First-principles data

DFT-PBEsol predicts that the (10-10) facet of hexagonal silicon carbide (SiC) [P6<sub>3</sub>/mmc, no. 194] (7.4-Å-thick slab) has a surface energy of 3.24 J/m². Experiment gives SiC (hexagonal, P63mc) a mean surface energy of 3 J/m².